Crystal & Symmetry & System & Method & Remark & Result \\
\hline
HZO & Pc & Mg-W pair (Mg_Hf–W_Hf), ordered alloy structure & DFT-HSE06 & - & E_bind (positive means attraction) for (Mg_Hf–W_Hf) (q = +1) formed from Mg_Hf (q = -1) + W_Hf (q = +2) 0.63 eV; E_bind (positive means attraction) for (Mg_Hf–W_Hf) (q = 0) formed from Mg_Hf (q = -2) + W_Hf (q = +2) 0.87 eV; E_bind (positive means attraction) for (Mg_Hf–W_Hf) (q = -1) formed from Mg_Hf (q = -2) + W_Hf (q = +1) 0.49 eV; E_bind (positive means attraction) for (Mg_Hf–W_Hf) (q = -2) formed from Mg_Hf (q = -2) + W_Hf (q = 0) 0.06 eV; E_bind (positive means attraction) for (Mg_Hf–W_Hf) (q = -3) formed from Mg_Hf (q = -2) + W_Hf (q = -1) -0.14 eV \\
HfO2 & Pca21 & Sc on Hf's site next to Ta on Hf's site & PBE0 & some electrons of Sc_Hf–Ta_Hf(-4) may be the host's own; some electrons of Ta_Hf(-3) may be the host's own & E_bind (positive means attraction) for (Sc_Hf–Ta_Hf) (q = -4) formed from Sc_Hf (q = -1) + Ta_Hf (q = -3) -0.31 eV \\
θ-aluminum oxide & - & Si-vacancy pair (Si_Al–V_Al) & DFT-HSE06 & v_Al(-3) may not be converged & E_bind (positive means attraction) for (Si_Al–V_Al) (q = -2) formed from Si_Al (q = +1) + V_Al (q = -3) 1.48 eV \\
diamond cubic silicon & - & vacancy-H pair (V_Si–H_i) & DFT-r2SCAN & - & E_bind (positive means attraction) for (V_Si–H_i) (q = +1) formed from V_Si (q = 0) + H_i (q = +1) 1.87 eV; E_bind (positive means attraction) for (V_Si–H_i) (q = 0) formed from V_Si (q = -1) + H_i (q = +1) 2.28 eV; E_bind (positive means attraction) for (V_Si–H_i) (q = -1) formed from V_Si (q = 0) + H_i (q = -1) 2.39 eV \\
beta-gallium(III) oxide & C2/m & Mg-Zn pair (Mg_Ga–Zn_Ga) & DFT-HSE06 & - & E_bind (positive means attraction) for Fermi energy at mid-gap -0.43 eV; E_bind (positive means attraction) for Fermi energy at the conduction band edge -0.43 eV; E_bind (positive means attraction) for neutral defects 0.39 eV \\
zinc-blende SiGe & - & As-H pair (As_Si–H_i), ordered alloy structure & DFT-r2SCAN & As_Si–H_i can rearrange into a lower defect & E_bind (positive means attraction) for (As_Si–H_i) (q = +2) formed from As_Si (q = +1) + H_i (q = +1) -0.35 eV \\
beta-silicon nitride & P63/m & O-O pair (O_N–O_N) & DFT-HSE06 & - & E_bind (positive means attraction) for (O_N–O_N) (q = +2) formed from O_N (q = +1) + O_N (q = +1) -0.54 eV \\
α-quartz SiO2 & P3221 & C on O's site next to S on O's site & DFT-r2SCAN & - & E_bind (positive means attraction) for (C_O–S_O) (q = +1) formed from C_O (q = +1) + S_O (q = 0) 2.64 eV; E_bind (positive means attraction) for (C_O–S_O) (q = 0) formed from C_O (q = 0) + S_O (q = 0) 0.49 eV \\